Calculated properties

In at the Zr position in zirconium(IV) carbide in Fm-3m, cubic was studied in r2SCAN meta-GGA, where its Bader charge of In equals 1.33 e, its magnetic moment of In equals 0 μB, its relaxation volume equals 2.1 Å³ and its shortest In-C distance equals 2.43 Å.
Within r2SCAN on r2SCAN+rVV10 geometries, a surface In atom (bonded to 3 P, and to O of the adsorbate; 0.3 Å below the adsorbate-free surface's top heavy atom) beside reacted RuO4 (split into O3Ru (on In and P) and O (on In and P)) on clean InP(110) (0.68 nm⁻² coverage) (remark: other products may be lower) is found to have a Bader charge of In (ground state) of 1.02 e and a Bader charge of In (with the core hole, counting its charge) of 1.19 e.